| formula | space group | theory | remark | alloy formation enthalpy from the R3m parent compounds Bi₂Te₃ and Sb₂Te₃ [meV/atom] |
|---|---|---|---|---|
| Bi₃SbTe₆ | Cm, No. 8 | r2SCAN+rVV10 | doubtful: it includes the strain energy of another functional's geometry | 1.241 |